Ni₄SiTe₂ (R3̄m) / r2SCAN / density 7.24 g/cm³ / energy above competing phases 45 meV/atom / states at Fermi level 0.60 per eV per atom